DFT results

| crystal | space group | system | experimental value | theory | remark | result |
|---|---|---|---|---|---|---|
| Sn₃SiO₈ | Cmmm, No. 65 | +3% [001] uniaxial strain | - | PW91 | doubtful: the gap is so narrow that the bands may be inverted | hole mass (harmonic mean over directions) 1.677 m_e |
| KLiNb₂O₆ | C2, No. 5 | (001) plane strained biaxially by +0.8% | - | r2SCAN meta-GGA | doubtful | hole mass (harmonic mean over directions) 1.888 m_e |
| Ge₂SiN₄ | I4̄2d, No. 122 | - | - | DFT-LDA | doubtful | hole mass (harmonic mean over directions) 1.405 m_e |
| Pb₂AlNbO₆ | P4/mmm, No. 123 | - | - | GGA-PBEsol | - | hole mass (harmonic mean over directions) 0.442 m_e |
| InScO3 | R3 | - | - | GGA-PBEsol | doubtful | hole mass (harmonic mean over directions) 1.320 m_e |
| NaMg₂Ta₃O₁₀ | P4/mmm, No. 123 | - | - | GGA-PBE | - | hole mass (harmonic mean over directions) 1.822 m_e |
| HfZr₃O₈ | P4̄m2, No. 115 | - | - | revPBE | doubtful | hole mass (harmonic mean over directions) 1.594 m_e |
| Li2GeS3 | Cc | - | - | GGA-PBEsol | doubtful | hole mass (harmonic mean over directions) 0.769 m_e |
| ScBiO3 | R3c | - | - | GGA-PBE | doubtful | hole mass (harmonic mean over directions) 2.529 m_e |
| CsPbBrCl2 | P4/mmm | - | - | DFT-LDA | - | hole mass (harmonic mean over directions) 0.127 m_e |
| CdZnPt₂F₁₂ | P1̄, No. 2 | (001) plane strained biaxially by -4.5% | - | PBE+rVV10L | - | hole mass (harmonic mean over directions) 3.219 m_e |
| SnSiO₄ | P2₁, No. 4 | - | - | r²SCAN+D3(BJ) | doubtful | hole mass (harmonic mean over directions) 4.767 m_e |
| InBN₂ | R3m, No. 160 | - | - | AM05 | - | hole mass (harmonic mean over directions) 0.343 m_e |
| Cd₄Zn₃SeTe₆ | R3m, No. 160 | - | - | PBEsol+U | - | hole mass (harmonic mean over directions) 0.190 m_e |
| hexagonal lanthanum sesquioxide | - | - | - | r2SCAN meta-GGA | doubtful | hole mass (harmonic mean over directions) 1.554 m_e |
| WMo₃Te₈ | Imm2, No. 44 | +2.4% [010] uniaxial strain | - | rev-vdW-DF2 | - | hole mass (harmonic mean over directions) 0.699 m_e; energy relative to the unstrained cell 1.619 meV/atom; uniaxial stress, positive in tension 0.883 GPa |
| Cu2S | P43212 | -1% uniaxial strain along [110] | unstrained Cu2S (α, orthorhombic): hole mass 1.8 m_e | r²SCAN+D3(BJ)-ATM | doubtful | hole mass (harmonic mean over directions) 0.993 m_e |
| SnPbSSe | - | ultrathin sheet, both in-plane lattice constants changed by -1.5% | - | GLLB-SC | - | hole mass (harmonic mean over directions) 0.195 m_e |
| GeSiO4 | P-6m2 | - | - | GGA-PBE | doubtful | hole mass (harmonic mean over directions) 1.873 m_e |
| Sc₂GeSb₂S₇ | P3̄m1, No. 164 | - | - | DFT-LDA | - | hole mass (harmonic mean over directions) 0.606 m_e |
| Hf₃S₅Se | P3m1, No. 156 | - | - | PBE+D3(BJ) | - | hole mass (harmonic mean over directions) 0.299 m_e |
| defect chalcopyrite zinc gallium sulfide | I4̄, No. 82 | -0.5% [100] uniaxial strain | - | GGA-PBEsol | - | hole mass (harmonic mean over directions) 0.434 m_e; energy relative to the unstrained cell 0.103 meV/atom; uniaxial stress, positive in tension -0.240 GPa |
| CdZnGa₄O₈ | F4̄3m, No. 216 | - | - | GGA-PBEsol | doubtful | hole mass (harmonic mean over directions) 2.052 m_e |
| LuScSi2O7 | C2 | +1.8% shear strain between [010] and [001] | - | GGA-PBEsol | doubtful | hole mass (harmonic mean over directions) 3.011 m_e |